Calculated properties

Ba4Y3F17 (P1) / r²SCAN / smallest cell that fits 4H-SiC(0001) within 2% 107 Å²